{"formula": "HgCu2SiS4", "sg": "Pmn21", "case": "Mn atom occupying a Si lattice site, substituted fraction x = 1/4", "xc": "r2SCAN meta-GGA", "length of lattice vector a [Å]": 7.621, "lattice parameter b [Å]": 6.473, "lattice constant c [Å]": 6.300, "average of the 4 shortest interatomic distances from the doping site [Å]": 2.286, "per-atom volume change ΔV/V0 [%]": 1.098}
{"formula": "Ga3AlP2Sb2", "sg": "Pmm2", "case": "Hg substituting for Ga (site 2 of 3), 16.7% Hg", "xc": "r2SCAN meta-GGA", "length of lattice vector a [Å]": 3.998, "lattice parameter b [Å]": 4.163, "lattice constant c [Å]": 11.95, "average of the 4 shortest interatomic distances from the doping site [Å]": 2.671, "per-atom volume change ΔV/V0 [%]": 1.897}